Simulation summary

Crystal; Case; Theory; Remark; Lower estimate of log10 of the relative uptake rate, Mo(110) vs. SiO₂, at T = 150 °C; Lower estimate of log10 of the relative uptake rate, Mo(110) vs. SiO₂, at T = 250 °C; Lower estimate of log10 of the relative uptake rate, Mo(110) vs. SiO₂, at T = 350 °C; Maximum log10 ratio of uptake rates, Mo(110) over SiO₂, at 150 °C (upper bound); Maximum log10 ratio of uptake rates, Mo(110) over SiO₂, at 250 °C (upper bound); Maximum log10 ratio of uptake rates, Mo(110) over SiO₂, at 350 °C (upper bound)
clean (110) surface of molybdenum in comparison with amorphous SiO₂ bearing 4.1 OH per square nanometer; "initial uptake of HfCl4 after the inhibitor butanal (100 Pa; a layer with a one-molecule gap in each cell wherever it stays), precursor at 10 Pa"; transition-state theory on rev-vdW-DF2//r2SCAN+rVV10 (no better than guessing on published processes); "this method missed its lab check on sticking probabilities; first steps on ideal surfaces, not a film's selectivity; one patch of a glass that a learned potential made; the limits are for a further step that takes 1 s or no time; the slab has a lower form; this approach missed its lab check on selectivity; uptake on Mo(110) may be too high"; -13.8; -14.1; -13.9; -9.5; -8.0; -6.7